Computed values

DD-PBE0 on HSE06 geometries predicts that Mn incorporated on the In sublattice (Mn$_\text{In}$) in bixbyite indium oxide (Ia$\bar{3}$) (charge 0, spin 2, on the In site with 6 O at a mean 2.19 Å, about C2 symmetry, nucleus: In with 6 O at 2.10 to 2.23 Å, 3.87 Å from the atom with the most spin, mean of 2 alike) has a ∫(ρ↑ − ρ↓) dV over the atom's Voronoi cell of 0.002 electrons.

r2SCAN on HSE06 geometries predicts that an As-vacancy complex (v$_\text{Si}$–As$_\text{Si}$) in silicon (charge 0, spin 1/2, about Cs symmetry, nucleus: Si with 4 Si at 2.34 to 2.38 Å, 5.91 Å from the atom with the most spin, mean of 2 alike) has a ∫(ρ↑ − ρ↓) dV over the atom's Voronoi cell of 0.024 electrons.